First-principles data

HISS gives Ta$_{3}$WC$_{3}$ (R3m) a computed band gap of 0.0 eV.
HSEsol predicts that MnRh$_{5}$Cu$_{2}$ (I4/mmm) has a computed band gap of 0.0 eV.
PBEsol predicts that the (110) surface of NbCr (Pm-3m) (6.5 Å film) has a computed band gap of 0.0 eV.
PBEsol+D3(BJ) gives the (10$\bar{1}$1) face of Ba$_{4}$Zn$_{2}$In (R$\bar{3}$m) (thickness t = 9.8 Å) a computed band gap of 0.0 eV.
mBJ gives quartz-type germanium dioxide a computed band gap of 5.8 eV. As measured, GeO2 (P3221) has a band gap of 6.6 eV (hexagonal, quartz type).
rVV10 predicts that Sn2InSbTe5 (P21) has a computed band gap of 0.7 eV.
HSE06 gives AuBe5-type UPt$_{5}$ a computed band gap of 0.0 eV. When it is measured, the band gap is 0 eV (AuBe5 type, C15b, a metal, no gap).
HSE06 predicts that the (001) face of CaAuBiSe$_{3}$ (P2$_{1}$/m) (thickness t = 9.5 Å) has a computed band gap of 1.2 eV.